First-principles data

Ti2CuN [Cmcm] by DFT-r2SCAN => copper electric field gradient (Vzz) 3.68 ×10²¹ V/m², ηQ(Cu) 0.29, Cu NQCC (absolute value) 19.6 MHz, max. NQR freq. (Cu) 9.93 MHz, nitrogen electric field gradient (Vzz) 0.07 ×10²¹ V/m², ηQ(N) 0.16